Calculated properties

r2SCAN+rVV10 predicts that TiHf2S3Se3 [R3] has a calculated smallest direct gap of 0.989 eV.
DFT (PBEsol) predicts that NaTaF6 [P42/mcm] (remark: without LO-TO splitting) has a top optical phonon of 677 cm⁻¹.
PET-OMat-S (machine-learned potential) gives BeHgZn₈Se₆Te₄ [C2, no. 5] a bulk modulus of 49 GPa.
DFT (PBEsol) gives Ru2NiAl2 [I4mm] a density of states within about 0.2 eV of the Fermi level of 1.093 states/eV per atom.